compound	symmetry	case	functional	remark	result	experimental value
SnGe$_7$	P3m1	Bi$_{Sn}$, 1/4 substitution	PBEsol	-	cell parameter a 4.103 Å; cell parameter along the c axis 13.51 Å; mean dopant–neighbour distance over the 4 closest atoms 2.716 Å; relative change in mean atomic volume 1.020 %	-
MnCoSn2O6	R3	-	PBE	not the ground state	enthalpy of formation -1.34 eV per atom	-
NbWSe$_2$Te$_2$	P-6m2	Ta$_{W}$, 1/4 substitution	optB88-vdW	doubtful: it includes the strain energy of another functional's geometry	energy of substitution -0.67 eV	-
hcp Al	P63/mmc	(10-11) surface, 10.9 Å film	PBE	doubtful: it includes the strain energy of another functional's geometry	surface energy per unit area 0.93 J/m2	Al (Fm-3m): mean surface energy 0.98 J/m² (solid-vapor surface)
gold (Au)	-	(111) film, approximately 12 Å thick	PBEsol	doubtful	mean distance to the closest neighbouring atom 2.889 Å; out-of-plane distance between the outermost atoms 9.433 Å	-
tungsten diphosphide (WP$_2$)	Cmc2$_1$	Ge$_{P}$ (4-fold site), 1/24 substitution	PBEsol	-	density of states within about 0.4 eV of the Fermi energy 0.207 states/eV per atom	-
Ti$_3$PtSi$_4$	Pm	neutral B$_{i}$, 32-atom supercell, elemental reference states	PBEsol	-	formation energy 0.42 eV	-
(110) VNiSi surface	F-43m	3.8 Å thick layer	PBE	-	vacuum work function 4.13 eV	-
Ge$_2$AsP	Cm	-	MACE-MPA-0+D3(BJ) (machine-learned potential)	-	enthalpy of formation -0.01 eV per atom	-
Pb$_2$STe	R-3m	-	LDA	-	calculated band-gap energy 0.57 eV	-
(11-20) ScAgS$_2$ surface	R3m	7.4 Å thick layer	PBEsol	-	surface energy per unit area 0.57 J/m2	-
monoclinic HfO2	P21/c	W substituting for Hf, 1 in 8	PBEsol	-	calculated largest eigenvalue gap in the neighborhood of the Fermi level 2.515 eV; calculated ε(lowest unoccupied) − ε(highest occupied) 0.727 eV	undoped HfO2 (monoclinic, P21/c): band gap 5.8 eV
(11-20) Al$_4$P$_3$As surface	R3m	9.8 Å thick layer	PBE+D3	-	IP 5.54 eV	-
(11-20) In$_2$Ga$_2$AlSb$_5$ surface	R3m	4.5 Å thick layer	PBEsol	-	IP 4.94 eV	-
PtHg$_2$GaPb$_2$	R-3m	neutral V$_{Pb}$, 24 atoms/cell	r2SCAN	-	density of states within about 0.4 eV of the Fermi energy 0.402 states/eV per atom	-
RbFe2As2	I4/mmm	(101) surface, 10.7 Å film	LDA	doubtful	electron spin polarization in an energy window around E$_F$ -46.04 %	-